{"compound": "(2×1) oxygen-covered W(110) surface (½ ML in threefold sites)", "system": "reaction Ru(EtCp)2 → C14H17Ru* + H* (by C-H scission, with the H going to the surface's O; Ru(EtCp)2 = bis(ethylcyclopentadienyl)ruthenium), 1.13 nm² cell, gas at 10 Pa", "method": "transition-state theory on optB88-vdW//r²SCAN+rVV10", "remark": "r2SCAN+rVV10 missed its lab check on sticking probabilities; the product can fall back, so it assumes a further step that takes 1 s; with estimated vibrations", "log10 of net reaction events per site per second at 150 °C, disregarding competing reactions": -4.8, "log10 of net reaction events per site per second at 250 °C, disregarding competing reactions": -6.6, "log10 of net reaction events per site per second at 350 °C, disregarding competing reactions": -7.8, "log10 of net reaction events per site per second at 450 °C, disregarding competing reactions": -8.6}
{"compound": "Ru(0001)-(2×2)-O (0.25 ML, hcp sites)", "system": "reaction C3H9Si* → CH3* + C2H6Si* at a full inhibitor layer of (dimethylamino)trimethylsilane (bound by SiMe3(NMe2) → SiC3H9* + C2H6N*; 1.1 per nm²), 1.76 nm² cell", "method": "transition-state theory on optB88-vdW//r²SCAN+rVV10", "remark": "r2SCAN+rVV10 missed its lab check on layers' densities and losses; with estimated vibrations", "Arrhenius Ea,fwd at 250 °C [eV]": 1.14, "log10 of the forward rate constant in s⁻¹ at 250 °C": 1.9, "log10 of forward reaction events per site per second at 250 °C, disregarding the reverse reaction": 1.9}
{"compound": "OH-terminated amorphous HfO2 (6.7 OH nm⁻²)", "system": "reaction OH* + OctPO3H2 → C8H18O3P* + H2O (with further changes of bonds; OctPO3H2 = octylphosphonic acid), 2.39 nm² cell", "method": "r²SCAN+rVV10", "remark": "one patch of a glass that a learned potential made; other bonds change too", "product-state length of the newly formed Hf–O bond [angstrom]": 2.06}
{"compound": "bare Pt(111)", "system": "reaction MoCl5 → MoCl4* + Cl* at a full inhibitor layer of pyridine (bound by pyridine → C5H4N* + ½ H2; 4.2 per nm²), less one molecule per cell,, 1.67 nm² cell", "method": "r²SCAN+rVV10", "remark": "not checked against measurements; the inhibitors move aside, over an unknown barrier", "final-state energy with products adsorbed, relative to reactants at infinite separation [eV]": -2.35}
{"compound": "Mo(110), with half a layer of O in threefold hollows (2×1)", "system": "reaction HfCl4 → HfCl3* + Cl* at a full inhibitor layer of butanethiol (bound by BuSH → C4H9S* + ½ H2; 5.0 per nm²), less one molecule per cell,, 1.82 nm² cell", "method": "rev-vdW-DF2//r²SCAN+rVV10", "remark": "not checked against measurements; the inhibitors move aside, over an unknown barrier; the reference layer relaxed to a lower form", "final-state energy with products adsorbed, relative to reactants at infinite separation [eV]": -0.65}
{"compound": "Si0.5Ge0.5(100) with OH on the Si end and H on the Ge end of each dimer, placed on alternate sides of the row", "system": "inhibitor layer of (dimethylamino)trimethylsilane (bound by SiMe3(NMe2) + H* → SiC3H9* + C2H7N), 1.22 nm² cell", "method": "r²SCAN+rVV10", "remark": "this method missed its lab check on layers' densities and losses", "coverage at saturation, defined by site exhaustion or by further molecules gaining over 0.5 eV less than the first [molecules per nm²]": 3.3}
{"compound": "pristine Cu(100)", "system": "reaction RuO4 → RuO3* + O*, 1.01 nm² cell", "method": "rev-vdW-DF2//r²SCAN+rVV10", "remark": "not checked against measurements; the path was followed in a higher electronic state", "energy change from isolated reactants to adsorbed products, surface annealed [eV]": -3.15}
{"compound": "a-TiO2 (4.1 OH/nm²) after the reaction O-H* + Mo(NtBu)2(NMe2)2 → O-Mo(NtBu)2(NMe2)* + HNMe2", "system": "reaction Mo(NtBu)2(NMe2)* + H2 → MoH(NtBu)(NHtBu)(NMe2)* (with further changes of bonds), 1.46 nm² cell", "method": "r²SCAN+rVV10", "remark": "not checked against measurements; one patch of a glass that a learned potential made; other bonds change too; the precursor's own reaction is doubtful", "activation barrier from the adsorbed state [eV]": 0.63, "energy of the transition state with respect to the separated reactants [eV]": 0.45, "energy change from isolated reactants to adsorbed products, surface annealed [eV]": -0.96}
{"compound": "methylated amorphous SiO2 (a model of SiOCH), with 2.8 Si-CH3 and 1.4 OH per nm², carrying the product of O-H* + Ru(dmpd)2 → O-Ru(dmpd)* + Hdmpd", "system": "reaction Ru(dmpd)* + H2 → RuH* + Hdmpd, 1.45 nm² cell", "method": "ωB97M-V//r²SCAN+rVV10", "remark": "not checked against measurements; one patch of a glass that a learned potential made; the precursor's own reaction is doubtful; the slab may have a lower form", "final-state energy with products adsorbed, relative to reactants at infinite separation [eV]": -0.38, "net reaction energy with reactants and products at infinite separation [eV]": 2.69, "reaction energy from the separated reactants to the separated products, with the surface annealed [eV]": 2.24, "desorption energy of the gaseous by-product [eV]": 3.07}
{"compound": "wurtzite-type CoO(0001) surface with a bridging OH coverage of 5.7 nm⁻² (model of the native oxide of Co)", "system": "MoO2Cl2 adsorbed on a full inhibitor layer of aniline (bound by aniline + OH* → C6H6N* + H2O; 3.6 per nm²), 1.40 nm² cell", "method": "transition-state theory on HSE06-D3(BJ)//r²SCAN+rVV10", "remark": "not checked against measurements; with estimated vibrations", "Arrhenius activation energy Ea,des for desorption of the intact molecule, T = 400 °C [eV]": 1.90, "log10 of the molecular desorption rate constant in s⁻¹ at 250 °C": -0.4, "log10 of the molecular desorption rate constant in s⁻¹ at 400 °C": 3.7, "log10 of the molecular desorption rate constant in s⁻¹ at 550 °C": 6.3}
{"compound": "bare Ge(100), with buckled dimers (p(2×2))", "system": "reaction Si3H8 → SiH2(SiH3)* + SiH3*, 1.28 nm² cell", "method": "HSE06-D3(BJ)//r²SCAN+rVV10", "remark": "r2SCAN+rVV10 missed its lab check on barriers; a lower path may exist", "activation barrier from the adsorbed state [eV]": 1.10, "energy of the transition state with respect to the separated reactants [eV]": 0.00}
{"compound": "fluorine-functionalized amorphous Al2O3 at a coverage of 7.2 F/nm²", "system": "reaction [C6H6N]H* + Hf(NMe2)4 → [C6H6N]Hf(NMe2)3* + HNMe2 (Hf(NMe2)4 = tetrakis(dimethylamido)hafnium) at a full inhibitor layer of aniline (bound by aniline → aniline*; 0.9 per nm²), 1.11 nm² cell", "method": "rev-vdW-DF2//r²SCAN+rVV10", "remark": "not checked against measurements; one patch of a glass that a learned potential made; the slab has a lower form", "final-state energy with products adsorbed, relative to reactants at infinite separation [eV]": -1.30, "net reaction energy with reactants and products at infinite separation [eV]": -0.48}
{"compound": "Si(100)(2×1) saturated with one NH2/H pair per dimer (all NH2 on one side of the row)", "system": "bis(ethylcyclopentadienyl)ruthenium adsorbed on a full inhibitor layer of butanethiol (bound by BuSH + NH2* → C4H9S* + NH3; 3.4 per nm²), 1.18 nm² cell, gas at 10 Pa", "method": "transition-state theory on r²SCAN+rVV10", "remark": "not checked against measurements; with estimated vibrations", "log10 of the equilibrium fractional coverage by the intact molecule at 250 °C, ignoring reactions": -8.6}
{"compound": "amorphous MoO3 with 4.1 OH/nm² (model of the native oxide on Mo)", "system": "reaction MoCl5 → MoCl4* + Cl* at a full inhibitor layer of bis(dimethylamino)dimethylsilane (bound by SiMe2(NMe2)2 + H* → SiC4H12N* + C2H7N; 2.0 per nm²), 1.46 nm² cell, gas at 10 Pa", "method": "transition-state theory on optB88-vdW//r²SCAN+rVV10", "remark": "not checked against measurements; a product has no bond to the surface, and might desorb; a structure isn't fully relaxed; a surface atom is drawn up, over an unknown barrier; an unconfirmed saddle; one patch of a glass that a learned potential made; the product can fall back, so it assumes a further step that takes 1 s; with estimated vibrations", "log10 of net reaction events per site per second at 250 °C, disregarding competing reactions": 0.3, "log10 of net reaction events per site per second at 400 °C, disregarding competing reactions": -3.0, "log10 of net reaction events per site per second at 550 °C, disregarding competing reactions": -5.1}
{"compound": "hydroxylated monoclinic ZrO2(-111), with 4.5 bridging OH per nm², carrying the product of O-H* + Ru(PhEt)(Et-chd) → O-Ru(PhEt)(Et-chd·H)*", "system": "reaction Ru(PhEt)(Et-chd·H)* + H2 → RuH(PhEt)* + Et-chd·H2, 1.33 nm² cell, gas at 10 Pa", "method": "transition-state theory on optB88-vdW//r²SCAN+rVV10", "remark": "not checked against measurements; a lower path may exist; its electronic state is in doubt; the saddle may be that of another motion; with estimated vibrations", "log10 of net reaction events per site per second at 150 °C, disregarding competing reactions": -9.8, "log10 of net reaction events per site per second at 250 °C, disregarding competing reactions": -7.0, "log10 of net reaction events per site per second at 350 °C, disregarding competing reactions": -5.1, "log10 of net reaction events per site per second at 450 °C, disregarding competing reactions": -3.6}
{"compound": "clean NiAl(110)", "system": "reaction Ru(EtCp)2 → C14H17Ru* + H* (by C-H scission; Ru(EtCp)2 = bis(ethylcyclopentadienyl)ruthenium) at a full inhibitor layer of butanethiol (bound by BuSH → C4H9S* + ½ H2; 6.5 per nm²), less one molecule per cell,, 0.92 nm² cell, gas at 10 Pa", "method": "transition-state theory on rev-vdW-DF2//r²SCAN+rVV10", "remark": "not checked against measurements; a higher saddle may lie on the way; a lower path may exist; assumes that the H is carried off; the reference layer relaxed to a lower form; with estimated vibrations", "log10 of net reaction events per site per second at 150 °C, disregarding competing reactions": -39.1, "log10 of net reaction events per site per second at 250 °C, disregarding competing reactions": -31.7, "log10 of net reaction events per site per second at 350 °C, disregarding competing reactions": -26.7}